formula & symmetry & functional & atomic volume [Å³ per atom] \\
\hline
tetragonal ScPd$_{5}$Sb & P4/mmm & GGA-PBEsol & 16.8 \\
hexagonal Co$_{2}$Sn$_{3}$ & P6$_{3}$/mmc & GGA-PBEsol & 18.0 \\